DFT results

Within r²SCAN, Zn3As2O6 (space group Pbam) is found to have a self-trapping energy of the electron polaron of 0.48 eV, an energy of the self-trapped electron level below the conduction band edge of 2.49 eV and an E_CBM − E_level for an electron self-trapped on zinc of 0.00 eV.
Within r²SCAN+rVV10, the vanadium fluoride VF5 (space group P-4) is found to have a self-trapping energy of the electron polaron of 1.26 eV, an energy of the self-trapped electron level below the conduction band edge of 2.76 eV and a self-trapping energy EST of an electron polaron on a metal or metalloid atom of 1.26 eV.
PbSn3(PO4)4 (space group P2_1) was studied in r²SCAN, where its self-trapping energy of the electron polaron equals 1.31 eV, its energy of the self-trapped electron level below the conduction band edge equals 3.19 eV and its E_CBM − E_level for an electron self-trapped on tin equals 3.19 eV.
Cs4NaSnWO3F9 (space group R3m) was studied in r²SCAN, where its self-trapping energy of the electron polaron equals 1.70 eV, its energy of the self-trapped electron level below the conduction band edge equals 3.78 eV and its self-trapping energy EST of an electron polaron on a metal or metalloid atom equals 1.70 eV.
Within r²SCAN, In2WO6 (space group P321) is found to have a self-trapping energy of the electron polaron of 0.30 eV and an energy of the self-trapped electron level below the conduction band edge of 0.92 eV.
Within r²SCAN, M-YNbO4 is found to have a self-trapping energy of the electron polaron of 0.65 eV, an energy of the self-trapped electron level below the conduction band edge of 1.56 eV and an E_CBM − E_level for an electron self-trapped on niobium of 1.56 eV.
Within r²SCAN, the lanthanum tantalum oxide LaTaO4 (space group P2_1) (remark: no self-trapped carrier was found) is found to have a self-trapping energy of the electron polaron of 0.00 eV.
Within r²SCAN, Hf2GeO6 (space group C2/c) is found to have a self-trapping energy of the electron polaron of 0.42 eV, an energy of the self-trapped electron level below the conduction band edge of 2.04 eV and a self-trapping energy EST of an electron polaron on a metal or metalloid atom of 0.42 eV.
the sodium lutetium tungsten oxide NaLuW2O8 (space group I-4) was studied in r²SCAN, where its self-trapping energy of the electron polaron equals 0.77 eV, its energy of the self-trapped electron level below the conduction band edge equals 1.76 eV and its E_CBM − E_level for an electron self-trapped on tungsten equals 1.76 eV.
Within r²SCAN, the hafnium tin oxide Hf2SnO6 (space group Pbcn) is found to have a self-trapping energy of the electron polaron of 0.59 eV, an energy of the self-trapped electron level below the conduction band edge of 1.92 eV and a self-trapping energy EST of an electron polaron on a metal or metalloid atom of 0.59 eV.
Within r²SCAN, LuGeO3 (space group P4_12_12) is found to have a self-trapping energy of the electron polaron of 1.00 eV, an energy of the self-trapped electron level below the conduction band edge of 2.16 eV and a self-trapping energy EST of an electron polaron on a metal or metalloid atom of 1.00 eV.
Within r²SCAN, the bismuth molybdenum oxide Bi2Mo3O12 (space group Pbcn) is found to have a self-trapping energy of the electron polaron of 0.76 eV, an energy of the self-trapped electron level below the conduction band edge of 2.02 eV and a self-trapping energy EST of an electron polaron on a metal or metalloid atom of 0.76 eV.
Within r²SCAN+rVV10, the potassium lithium titanium oxide KLi3TiO4 (space group P-1) is found to have a self-trapping energy of the electron polaron of 1.08 eV, an energy of the self-trapped electron level below the conduction band edge of 2.33 eV and an E_CBM − E_level for an electron self-trapped on titanium of 2.33 eV.
Within r²SCAN, the mercury cadmium titanium oxide HgCdTi2O6 (space group R3) is found to have a self-trapping energy of the electron polaron of 0.19 eV and an energy of the self-trapped electron level below the conduction band edge of 1.37 eV.
corundum-type Mg4Nb2O9 was studied in r²SCAN, where its self-trapping energy of the electron polaron equals 0.58 eV, its energy of the self-trapped electron level below the conduction band edge equals 1.71 eV and its E_CBM − E_level for an electron self-trapped on niobium equals 1.71 eV.
Ba4Ta2O9 (space group P321) was studied in r²SCAN, where its self-trapping energy of the electron polaron equals 0.48 eV, its energy of the self-trapped electron level below the conduction band edge equals 1.71 eV and its self-trapping energy EST of an electron polaron on a metal or metalloid atom equals 0.48 eV.
Sn2(AsO4)(PO4)(OH)2·2H2O (space group P1) was studied in r²SCAN+rVV10, where its self-trapping energy of the electron polaron equals 0.44 eV and its energy of the self-trapped electron level below the conduction band edge equals 2.62 eV.
V2TeO7 (space group P212121) was studied in r²SCAN, where its self-trapping energy of the electron polaron equals 0.82 eV and its energy of the self-trapped electron level below the conduction band edge equals 1.74 eV.
Within r²SCAN, TlCd2O2(BO3) (space group Pbam) (remark: no self-trapped carrier was found) is found to have a self-trapping energy of the electron polaron of 0.00 eV.
the lutetium hafnium oxide Lu2Hf2O7 (space group C2/m) was studied in r²SCAN (remark: no self-trapped carrier was found), where its self-trapping energy of the electron polaron equals 0.00 eV and its self-trapping energy EST of an electron polaron on a metal or metalloid atom equals 0.00 eV.
Within r²SCAN, Ti2GeO6 (space group I41/amd) (remark: no self-trapped carrier was found) is found to have a self-trapping energy of the electron polaron of 0.00 eV.
Within r²SCAN, MgAl2Si10O24 (space group P1) is found to have a self-trapping energy of the electron polaron of 1.12 eV, an energy of the self-trapped electron level below the conduction band edge of 3.19 eV and an E_CBM − E_level for an electron self-trapped on magnesium of 3.19 eV.
Within r²SCAN, CsNaTeOF6 (space group Cmc2_1) is found to have a self-trapping energy of the electron polaron of 1.60 eV, an energy of the self-trapped electron level below the conduction band edge of 3.67 eV and a self-trapping energy EST of an electron polaron on a metal or metalloid atom of 1.60 eV.
Sr3TeO6 (space group R-3) was studied in r²SCAN, where its self-trapping energy of the electron polaron equals 0.57 eV, its energy of the self-trapped electron level below the conduction band edge equals 2.01 eV and its self-trapping energy EST of an electron polaron on a metal or metalloid atom equals 0.57 eV.